Formula & System & Method & Remark & Result \\
\hline
the reaction RuCl2(CO)3* → RuCl2(CO)2* + CO* on Ru(0001) precovered with 7.9 CO per nm² & 1.02 nm² cell & RPBE//rev-vdW-DF2 & - & transition-state energy relative to the gas-phase reactant 2.10 eV; ΔE$_{a}$,app (covered − clean), with gas-phase reference states 4.60 eV \\
reaction Mo(C6H6)2* → Mo(cyclo[CCHCHCHCHCH])(C6H6)* + H* on Mo(321) precovered with 10.8 H per nm² & cell cross-section 1.67 nm^2 & RPBE//rev-vdW-DF2 & - & transition-state energy relative to the gas-phase reactant 0.61 eV \\
surface reaction CH$_{3}$CH$_{2}$I_ads → CH$_{3}$CHI_ads + H_ads on Rh(111) with 3.0 × 10¹⁴ cm⁻² of preadsorbed CH$_{2}$CHCH$_{2}$ & cell cross-section 1.01 nm^2 & RPBE//rev-vdW-DF2 & the barrier may be too high, as the path starts above the reactants' lowest state; any barrier to entering the layer is left out & transition-state energy relative to the gas-phase reactant 1.76 eV \\
Si$_{2}$H$_{6}$_ads → 2 SiH$_{3}$_ads on Ir(111) (initial acac coverage 3.1 nm⁻²) & 1.61 nm² cell, acac: acetylacetonate & optB88-vdW//rev-vdW-DF2 & the same calculation in rev-vdW-DF2 missed its lab check on clean surfaces' barriers; the layer has a lower arrangement that the search missed; the layer rearranges into a higher form than its reference, and a lower one may exist; the search may have missed a lower arrangement of the layer; the path may rise further; any barrier to entering the layer is left out; only an estimate, as no saddle converged & transition-state energy relative to the gas-phase reactant 0.28 eV \\